## bare cobalt(0001) versus amorphous SiO2, OH coverage 4.1 nm⁻², initial uptake of MoCl5 after the inhibitor 3-hexyne (100 Pa; a layer with a one-molecule gap in each cell wherever it stays), P_prec = 10 Pa
transition-state theory on rev-vdW-DF2//r2SCAN+rVV10 (no better than guessing on published processes) results
remark: this method missed its lab check on sticking probabilities; first steps on ideal surfaces, not a film's selectivity; one patch of a glass that a learned potential made; the limits are for a further step that takes 1 s or no time; the slab has a lower form; this approach missed its lab check on selectivity; uptake on Co(0001) may be too high; uptake on SiO2 may be too low
log10 uptake-rate ratio, Co(0001) over SiO2, at 400 °C (lower bound): 1.2
log10 uptake-rate ratio, Co(0001) over SiO2, at 550 °C (lower bound): -1.5
upper estimate of log10 of the uptake rate on Co(0001) relative to SiO2 at 400 °C: 2.5
upper estimate of log10 of the uptake rate on Co(0001) relative to SiO2 at 550 °C: 2.8